Crystal & Space group & Method & Remark & Formation energy [eV/atom] \\
\hline
BiAsS3 & Pmn2_1 & vdW-DF-cx & doubtful: it includes the strain energy of another functional's geometry & -0.3 \\
ZrTi2TaN4 & R3m & LDA & doubtful: it includes the strain energy of another functional's geometry & -2.2 \\
AlGa2 & Fd-3m & r²SCAN & - & 0.3 \\
Sc2C & Fd-3m & MS-PBEl & - & -0.5 \\
Na2AcLuTe4 & P2/m & PBEsol & - & -1.3 \\
AlInS2Se & Cc & r2SCAN+D4 & doubtful: it includes the strain energy of another functional's geometry & -1.0 \\
La2InCuSi2 & P-6m2 & PBEsol & - & -0.6 \\
In2Sn & C2/m & PBEsol & - & 0.0 \\
In5N2PSbAs & Cm & LDA & doubtful: it includes the strain energy of another functional's geometry & 0.0 \\
Pb6CdS7 & I4/mmm & r²SCAN & - & -0.7 \\
Ga3Al2P3As2 & Imm2 & r²SCAN & - & -0.6 \\
NaCuGa2O4 & P-6m2 & PBEsol & - & -1.5 \\
Cu2Ga2Se3Te & C2 & rev-vdW-DF2 & - & -0.4 \\
Hf4BN3 & Pm-3m & r2SCAN+SOC & - & -1.7 \\
ZrAuCu & I4mm & PBEsol & - & -0.4 \\
TiTa2Sb & Ama2 & revTPSS & doubtful: it includes the strain energy of another functional's geometry & -0.3 \\